{"compound": "TiAl", "space_group": "P4/mmm", "system": "L10 structure, in shear on (111) along [1-10], other stresses relaxed", "method": "PBEsol", "true shear stress (at 1.4% shear strain) [GPa]": 0.70, "true shear stress (at 3.5% shear strain) [GPa]": 1.66, "true shear stress (at 7% shear strain) [GPa]": 3.30, "true shear stress (at 10.5% shear strain) [GPa]": 4.91, "true shear stress (at 14% shear strain) [GPa]": 6.31, "true shear stress (at 17.5% shear strain) [GPa]": 7.26}